Within HSE06 (relaxed in HSE06), F on O's site in amorphous In-Zn oxide (In:Zn = 1:1) (mean over sites) (remark: a learned potential made the glass; not checked against measurements; a lower hop is often missed; one hop doesn't show how mobile it is; the sites that gave a value needn't be typical) is found to have a lowest F hopping barrier, q = +1 of 1.75 eV.
Within DFT (PBEsol), an isolated Si adatom on Ir(100) (remark: not checked against measurements) is found to have an adatom binding energy relative to the free atom (negative = bound) of -7.358 eV.
The etch step (*N)3SiF + HF(g) + NH3(g) → (*N)2SiF2 + *NH + NH3(g) (HF breaking the Si-N back bond, with NH3 as the proton's relay) on β-Si₃N₄(10-10) with NH₂ and NH coverages of 4.5 and 4.5 nm⁻² (1.32 nm² cell) was studied in transition-state theory on RPBE//r²SCAN+rVV10 (remark: r2SCAN+rVV10 missed its lab check on barriers), where its log10 k (k in s⁻¹, reaction from the adsorbed state, 25 °C) equals -13.1, its log10 k (k in s⁻¹, reaction from the adsorbed state, 250 °C) equals -2.4 and its log10 k (k in s⁻¹, reaction from the adsorbed state, 600 °C) equals 3.4.
the reaction 5 TiCl4(g) + 32 SiHCl3(g) → Ti5Si3(s) + 29 SiCl4(g) + 16 H2(g) was studied in rev-vdW-DF2 (remark: this method missed its lab check, putting depositions too far uphill), where its electronic energy change of the reaction, ΔE equals 3.05 eV, its ΔG_rxn (200 °C, each gas at 1 bar) equals 1.30 eV, its ΔG_rxn (300 °C, each gas at 1 bar) equals 1.05 eV and its ΔG_rxn (400 °C, each gas at 1 bar) equals 0.80 eV.